First-principles data

rhombohedral Mg6HgS6Se (R3m)
functional: HSE06
calculated smallest direct gap: 2.234 eV

thortveitite-type Sc2Ge2O7 (C2/m)
functional: r2SCAN
E_form: -2.8 eV per atom